Computed values

When a $\mathrm{P_{N}}$ center in α-GaN is calculated with r2SCAN, the (1+/0) CTL above the VBM is -0.08 eV.